Calculations on interstitial O near the interface of SiO2 on Si(001) under 1.5% biaxial compression (0.1 Å into the Si from interface 1, bonded to 2 Si at charge 0, bonded to 2 Si at charge -2) with HSE06 hybrid DFT (remark: one site in one model; one charge is only metastable; this method missed its lab check) yield a transition level above valence band of Si (0/-2) of 2.28 eV, a transition level below conduction band of Si (0/-2) of -1.34 eV, a transition level above valence band of amorphous SiO2 (0/-2) of 5.83 eV and a transition level below conduction band of amorphous SiO2 (0/-2) of 1.64 eV.